{"formula": "CaGeTe2", "sg": "Pm, #6", "xc": "DD-PBE0", "calculated electronic band gap [eV]": 1.15}
{"formula": "AlNbTaTi", "sg": "F-43m, #216", "xc": "r2SCAN", "electronic density of states near the Fermi level (within about 0.2 eV) [states/eV per atom]": 0.800, "Fermi-surface average of v_F [10⁵ m/s]": 3.294, "polycrystalline shear modulus in the Voigt-Reuss-Hill approximation [GPa]": 52.11, "polycrystalline Young's modulus (Hill) [GPa]": 141.0, "elastic stiffness coefficient c11 [GPa]": 206.4, "elastic stiffness coefficient c12 [GPa]": 136.8}
{"formula": "CdMg3S2Te2", "sg": "Pm", "xc": "WC", "calculated minimum vertical band gap [eV]": 0.876}
{"formula": "Ag4Ge2TeS5", "sg": "Cm, #8", "xc": "r2SCAN", "average distance between each S atom and its closest neighbour [angstrom]": 2.217, "average distance between each Te atom and its closest neighbour [angstrom]": 2.607}